Calculations on silver magnesium fluoride (Ag7MgF12) [R-3] with r2SCAN meta-GGA yield a nearest-neighbour bond length d(Mg–F) of 1.98 angstrom and a nearest-neighbour bond length d(Ag–F) of 2.18 angstrom.